DFT results

Calculations on zinc-blende AlN (temperature: 300, grain: 20, mass of: Al, mass: 40.1) with Boltzmann equation in the hybrid HSE06, with Al's mass set to 40.1 yield a mean lattice thermal conductivity in grains of 20 nm at 300 K by the Boltzmann equation in HSE06, with one element's mass changed of 31.43 W/(m K).

With DFT-r2SCAN, we obtain for AlTlLi2 (F-43m, no. 216) a shear modulus of 28 GPa and a Young's modulus of 69 GPa.

With DFT-HSE06, we obtain for Be2SiTe4 (I-4, no. 82) a calculated band gap of 1.13 eV.

Calculations on ScSe2 (C2/m) with perturbation theory (r2SCAN) yield an electronic permittivity, as AMSET was given it of 8.9.